DFT results

SrCo2Ga5 (space group Immm, No. 71), (1 0 0)-oriented surface, 9.9 Å film by DFT-HSE06 -> work function 3.95 eV
Mg3RhCu2 (space group P4/mmm, No. 123), (1 1 0)-oriented surface, 6.6 Å film by r²SCAN+SOC -> work function 4.10 eV
Nb2Al3 (space group C2/m, No. 12), (0 0 1)-oriented surface, 14.3 Å film by DFT-PBEsol -> work function 3.48 eV
Fe2NiTe2, substitutional Ga impurity at the Fe site in a sheet, 1 in 8 by DFT-PBEsol (remark: doubtful) -> work function 4.08 eV
Pd2NiAu3Sn6 (space group C2/m), (110) surface, 8.1 Å film by DFT-PBEsol -> work function 4.46 eV
Ta3Mo5 (space group I4mm), (100) surface, 6.7 Å film by DFT-PBEsol -> work function 4.72 eV
YbIr, (110) film, about 12 Å thick, with Ag for the outermost Ir by MS-B86bl -> work function 3.15 eV
Ca2RhN2 (space group I4/mmm, No. 139), (0 0 1)-oriented surface, 6.1 Å film by optB88-vdW -> work function 2.74 eV
La2YNi2B2N3 (space group I4/mmm, No. 139), (1 0 0)-oriented surface, 7.3 Å film by DFT-r2SCAN -> work function 2.72 eV
TiNi5, (010) film, about 10 Å thick, with Au for the outermost Ni by DFT-r2SCAN -> work function 5.27 eV
La3Bi2Te (space group P-3m1, No. 164), (11-20)-oriented surface, 6.9 Å film by DFT-PBEsol -> work function 3.30 eV
Ca2MnI6, neutral Mn vacancy in a sheet, 36-atom cell by DFT-r2SCAN -> work function 6.59 eV
Ir3CoSi2 (space group Pmc21), (110) surface, 6.9 Å film by DFT-PBEsol -> work function 5.08 eV
ScTe3 (space group Cmcm), sheet, 1 layer by TASK (remark: doubtful) -> work function 4.51 eV
Y3Pd2 (space group P4/mbm), (100) surface, 7.7 Å film by MS-PBEl -> work function 3.09 eV
Ti2PS2 (space group R-3m), sheet, 3 layers by DFT (LDA) -> work function 5.82 eV
Sn5S6 (space group C2/m, No. 12), (0 1 0)-oriented surface, 5.6 Å film by BEEF-vdW -> work function 5.07 eV
CsRh2As2 (space group I4/mmm, No. 139), (1 0 1)-oriented surface, 7.7 Å film by DFT-PBEsol -> work function 3.92 eV
W5As4 (space group I4/m, No. 87), (1 1 0)-oriented surface, 13.6 Å film by DFT-r2SCAN -> work function 4.14 eV
Sr5Ga2 (space group C2/c, No. 15), (0 0 1)-oriented surface, 4.0 Å film by DFT-HSE06 -> work function 2.56 eV
Cu2Al (space group P-3m1, No. 164), (10-10)-oriented surface, 10.7 Å film by MS-B86bl -> work function 4.38 eV
Pd8AuIn2 (space group Immm), (001) surface, 12.0 Å film by DFT-r2SCAN -> work function 4.75 eV
AgCrTe2 (space group R-3m, No. 166), (11-20)-oriented surface, 3.9 Å film by MGGAC -> work function 5.53 eV
TiCu3 (space group Pmmn), (100) surface, 8.5 Å film by r²SCAN+D3(BJ) -> work function 4.65 eV
MnPd8 (space group I4/mmm, No. 139), (1 1 0)-oriented surface, 11.6 Å film by mBEEF (remark: doubtful) -> work function 4.93 eV
Sc5ZrRu6 (space group Immm, No. 71), (0 0 1)-oriented surface, 6.7 Å film by DFT-r2SCAN -> work function 4.22 eV
Ca5Au2 (space group C2/c, No. 15), (0 0 1)-oriented surface, 7.6 Å film by DFT-r2SCAN -> work function 2.81 eV
SrSc4Zn5, (110) film, about 7 Å thick (on the ordered crystal's own axes), with Na for the outermost Sr by DFT-r2SCAN -> work function 3.76 eV
YPdGa2 (space group Cmcm, No. 63), (0 1 0)-oriented surface, 15.0 Å film by vdW-DF3-opt1 -> work function 3.54 eV
Zr2PdAl3 (space group P63/mmc, No. 194), (10-10)-oriented surface, 13.9 Å film by DFT-PBEsol -> work function 3.79 eV
Ca2Mg3La (space group P4/mmm), (101) surface, 11.1 Å film by DFT-r2SCAN -> work function 3.05 eV
ScRhAu2 (space group I4/mmm, No. 139), (1 0 0)-oriented surface, 5.8 Å film by DFT-PBEsol -> work function 4.57 eV